We ran PBEsol on CaLaPd2As2(11-20) surface [P-3m1, trigonal] (t_film = 6.4 Å) and found that its γ_surf is 1.3 J/m^2.
When a neutral vacancy on the tin sublattice (VSn) in Si5Ge4Sn [C2, monoclinic] (40-atom supercell) is calculated with HSE06, the calculated maximum gap around the Fermi energy is 0.313 eV and the calculated highest occupied to lowest unoccupied eigenvalue gap is 0.000 eV.
When Pb2Sn2TeS3 [P4/mmm] is calculated with PBEsol, the enthalpy of formation is -0.4 eV per atom.
We ran HISS on a two-dimensional crystal of NiTeS and found that its calculated highest occupied to lowest unoccupied eigenvalue gap is 0.085 eV.
When a tellurium dopant on a sulfur site (TeS) (next to 2 La and 4 Y) in La3Y5S8 [R-3m, rhombohedral] (1 out of 16) is calculated with PBEsol, the mean density of states in a window of roughly ±0.4 eV centred on E_F is 0.481 states/eV per atom.
When BaCaRuAlO6 [F-43m] is calculated with LDA (remark: not the ground state; doubtful: the cell and its end members may not have kept one structure), the excess enthalpy over a mechanical mixture of Fm-3m Ba2RuAlO6 and Fm-3m Ca2RuAlO6 is 26.52 meV/atom.
We ran N12 on Cu4Al(101) surface [I4/m, tetragonal] (t_film = 9.2 Å) and found that its workfunction is 4.1 eV.
When neutral silver on the tin site (AgSn) in AgSnBi [R-3m, rhombohedral] (24-atom supercell, elemental reference states) is calculated with HSE06 (remark: doubtful: it includes the strain energy of another functional's geometry), the formation energy E_f is 0.4 eV.
We ran vdW-DF-cx on a neutral Sb vacancy in Ti4AuSbN2 [P-6m2] (32-atom cell, from the pure elements) (remark: doubtful: it includes the strain energy of another functional's geometry) and found that its formation energy E_f is 0.8 eV.
When ScTl2BiS4 [P2/m, monoclinic] is calculated with r2SCAN, the lattice parameter a is 6.911 Å, the cell parameter along the b axis is 3.947 Å and the c is 7.769 Å.
We ran PBEsol on a nickel dopant on an iridium site (Ni_Ir) in L10 VIr [P4/mmm, tetragonal] (1 out of 16) and found that its ΔE_sub is 0.5 eV.
We ran optPBE-vdW on Sr5AgZn4(101) surface [P4/mmm, tetragonal] (t_film = 14.9 Å) (remark: doubtful: it includes the strain energy of another functional's geometry) and found that its γ_surf is 0.8 J/m^2.
We ran PET-OMAD-S (machine-learned potential) on a neutral vacancy on the copper sublattice (VCu) in Zr2Pd2Cu2GaAl [P-4m2, tetragonal] (32-atom supercell, elemental reference states) and found that its formation energy E_f is 0.3 eV.
We ran r2SCAN on a (110) film of Ti4AlSb (about 10 Å thick (on the ordered crystal's own axes)) and found that its workfunction is 3.0 eV.
When BaPd2Ga(10-10) surface [R-3m, rhombohedral] (t_film = 7.6 Å) is calculated with PBEsol, the workfunction is 3.3 eV.
When a manganese dopant on a titanium site (MnTi) in Ti2TaNbCo12 [P4/mmm, tetragonal] (1 out of 4) is calculated with PBEsol, the ΔE_sub is 1.4 eV.
We ran r2SCAN on KLuO2(11-20) surface [P63/mmc, hexagonal] (t_film = 5.0 Å) and found that its γ_surf is 1.4 J/m^2.
We ran r2SCAN+rVV10 on substitutional tin (SnGe) (site 1 of 2) in Ge (germanium) [P43212, tetragonal] (1 out of 48) and found that its calculated maximum gap around the Fermi energy is 0.629 eV and its calculated highest occupied to lowest unoccupied eigenvalue gap is 0.629 eV.
We ran r2SCAN+D3(BJ) on a lanthanum dopant on a barium site (LaBa) in BaZn2GeSi [I4mm, tetragonal] (1 out of 5) and found that its mean density of states in a window of roughly ±0.4 eV centred on E_F is 0.209 states/eV per atom.
When a neutral hydrogen interstitial defect (H_i) in SnMoTe4 [P-6m2, hexagonal] (24-atom supercell, elemental reference states) is calculated with HSE06 (remark: doubtful: it includes the strain energy of another functional's geometry), the formation energy E_f is 0.7 eV.
We ran PBEsol on LaTi2Ga4 [I4/mmm, tetragonal] (remark: without LO-TO splitting) and found that its highest Γ-point phonon frequency is 263 cm-1.
We ran PBEsol on Fe5Al2Si [Fmmm, orthorhombic] (remark: doubtful) and found that its spin polarization P close to the Fermi level is 20.55 %.
We ran r2SCAN on Mg2PdAl [P63/mmc, hexagonal] and found that its mean atomic volume is 18 A^3/atom.
We ran MACE-MPA-0 (machine-learned potential) on CsKCdPbO4 [P2/m, monoclinic] and found that its G_VRH is 27.58 GPa, its isotropic Young's modulus in the Voigt–Reuss–Hill (VRH) scheme is 72.84 GPa, its highest Γ-point phonon frequency of the simulation cell is 429.9 cm-1, its excess enthalpy over a mechanical mixture of P2/m K2CdPbO4 and P2/m Cs2CdPbO4 is 36.63 meV/atom, its Poisson's ratio from the Hill-averaged bulk and shear moduli is 0.321 and its longitudinal sound velocity v_l (polycrystalline) is 4.006 km/s.
When Pd6AgSb [P4/mmm] is calculated with BEEF-vdW, the mean density of states in a window of roughly ±0.4 eV centred on E_F is 0.767 states/eV per atom.
When a neutral Ta vacancy (site 2 of 5) in Ta5VCN5 [P3m1] (48-atom cell) is calculated with PBEsol, the mean density of states in a window of roughly ±0.4 eV centred on E_F is 0.301 states/eV per atom.
When S substituting for Se (6-fold site) in Bi8Se3 [C2/m] (1 in 9) is calculated with rVV10, the lattice parameter a is 7.722 Å, the cell parameter along the b axis is 4.447 Å, the c is 21.61 Å, the ⟨d_NN⟩ (dopant site, 6-fold coordination) is 3.087 Å and the change in average atomic volume is -0.574 %.
We ran HSE12 on a (10-10) film of K2AlF6 (about 10 Å thick (on the ordered crystal's own axes), with Cs for the outermost K) and found that its calculated bandgap is 0.0 eV.
When a neutral vacancy on the scandium sublattice (VSc) in Sc2CrSbO8 [Cmmm, orthorhombic] (24-atom supercell) is calculated with LDA (remark: doubtful), the net spin magnetisation per cell is 0.097 μB and the largest atomic spin magnetic moment is 0.018 μB.
When Ga4BiSb3 [P-43m, cubic] is calculated with PET-MAD-S 1.6 (machine-learned potential), the excess enthalpy over a mechanical mixture of F-43m GaSb and F-43m GaBi is 7.104 meV/atom.
When a cobalt dopant on a hafnium site (CoHf) (6-fold site) in Hf3Ge2 [P4/mbm, tetragonal] (x_Co = 8.33%) is calculated with r2SCAN, the mean density of states in a window of roughly ±0.4 eV centred on E_F is 0.580 states/eV per atom.
We ran rev-vdW-DF2 on neutral calcium on the platinum site (CaPt) in Ca2Pt2Pd2P3 [I-4m2, tetragonal] (36-atom supercell) and found that its mean density of states in a window of roughly ±0.4 eV centred on E_F is 0.378 states/eV per atom.